## two-dimensional TiOI2 monolayer with the NbOI2-type lattice, relaxed from a polar start
r2SCAN+rVV10 results
remark: not checked against measurements
shortest Ti–O bond length for 6-coordinate Ti: 1.71 Å
maximum Ti-O distance for Ti with 6 neighbors: 2.10 Å
Ti–I bond length at 6-coordinated Ti: 2.80 Å